Calculated properties

At the DFT-PBEsol level, Nb₂PtSi₂ (Immm) shows a near-Fermi-level density of states (DOS, window half-width ≈ 0.2 eV) of 0.355 states/eV per atom, a Hill shear modulus of 116.2 GPa, an isotropic Young's modulus in the Voigt–Reuss–Hill (VRH) scheme of 296.8 GPa, a VRH Poisson's ratio of 0.277, a polycrystalline longitudinal sound velocity of 6.255 km/s and a transverse elastic wave velocity in the polycrystal of 3.474 km/s.
According to RPA@r²SCAN, Cu₂Ge (P4/nmm) has a total energy with respect to the Fm3̄m structure of -96.57 meV/atom.
According to DFT-PBEsol, V₃NbAl₂N₂ (P3m1) (-1.5% biaxial strain in the (11-20) plane) has a volume per atom of 11.8 Å³/atom.
According to DFT-HSE06, BiF3 (P63/mmc) (at 5 GPa) has a lowest photon energy hν with α ≥ 10 μm⁻¹ of 6.956 eV, a spectral reflectance at 589 nm of 8.298 %, a refractive index n (λ = 589 nm) of 1.809, a k (589 nm) of 0.000, a refractive index n (λ = 193 nm) of 2.324 and a k (193 nm) of 0.000. Experimentally, BiF3 (cubic, Fm-3m) at ambient pressure has a refractive index of 1.74 (at 589 nm).
According to HSE06+D3, C₆H₁₄O₅ (C2) (at 3 GPa) has a calculated band gap of 7.69 eV.
According to evGW@r²SCAN, SnTeS₄ (P1̄) (+1% biaxial strain in the (100) plane) has a calculated band gap of 1.76 eV.
At the PET-OMAD-S (machine-learned potential) level, Cd3Mg2Se5 (Imm2) shows a volume per atom of 27.3 Å³/atom.
At the DFT-r2SCAN level, LaAg₂BiO₂Se₂ (P4mm) shows an average electron effective mass of 0.19 m₀.
At the PET-OMAD-S (machine-learned potential) level, Au2HgSnSSe3 (Cm) shows a ΔE_f of -0.10 eV per atom.
At the rVV10 level, Ga₂B₄N₅P (P3m1) (remark: doubtful) shows a near-Fermi-level density of states (DOS, window half-width ≈ 0.4 eV) of 0.223 states/eV per atom.
According to DFT-r2SCAN, Li₅AgSe₄ (C2/m) has a mean bond length between the Se site and its 6 nearest neighbours of 2.575 Å.
According to DFT-PBEsol, In₂AsSb₂P₅ (I4̄m2) (on the lattice of In2AsAl2P5) has a near-Fermi-level density of states (DOS, window half-width ≈ 0.2 eV) of 0.469 states/eV per atom.
At the PET-OMat-S (machine-learned potential) level, CuFeBr₂I₂ (P1) (+2% biaxial strain in the (010) plane, other dimensions held) shows a total energy per atom referenced to zero strain of 1.469 meV/atom and a mean biaxial stress (tension positive) of 0.305 GPa.
At the r²SCANh level, ZnAl₂O₄ spinel (+3.6% biaxial strain in the (111) plane, other dimensions held) shows a calculated band gap of 4.91 eV.
According to HSE06+D3(BJ), C₅H₅BrNO₄Re (P1̄) (at 2 GPa) has a calculated direct gap E_g,dir of 4.165 eV.
At the DFT-HSE06 level, Ni₂B₃ (P6₃/mmc) shows a lowest zone-centre optic mode frequency (negative when imaginary) of 138.6 cm⁻¹.
At the N12 level, NiPtAl12 (P-1) shows a near-Fermi-level density of states (DOS, window half-width ≈ 0.4 eV) of 0.338 states/eV per atom.
At the DFT-r2SCAN level, Hf2AuNiCu2In2 (P-4m2) shows a bulk modulus of 145 GPa.
At the DFT-HSE06 level, TiV₂NbO₈ (P2/m) (at 7.5 GPa) shows a magnetic moment per atom of 0.25 μ_B/atom.
According to r²SCAN+D3(BJ), CO₂ (Pbcn) (at 4 GPa) has an average electron effective mass of 0.79 m₀.
According to DFT-PBEsol, FeSnPb (Ima2) (spins alternating (110) planes) has a near-Fermi-level density of states (DOS, window half-width ≈ 0.4 eV) of 0.938 states/eV per atom, a largest single-site spin moment (m_max) of 2.087 μB and a relative energy vs. the run started from ferromagnetic order of 92.08 meV per Fe atom.
At the DFT-HSE06 level, Mg2GaAl3O8 (R3m) (+2.4% biaxial strain in the (10-10) plane) shows a lattice parameter c of 14.49 Å, a ρ_calc of 3.935 g/cc, a ⟨d_NN⟩ of 1.897 Å, a smallest first-neighbour distance of magnesium of 1.932 Å, a d_max from Mg to its first coordination shell of 2.077 Å and a lattice strain perpendicular to the (101̄0) planes of -1.471 %.
According to rVV10, PbSnSeTe (P3m1) has a ΔE_f of -0.23 eV per atom.
According to SCAN+rVV10, PdO₂F (C222₁) (on the lattice of NiO2F) has a near-Fermi-level density of states (DOS, window half-width ≈ 0.2 eV) of 0.370 states/eV per atom.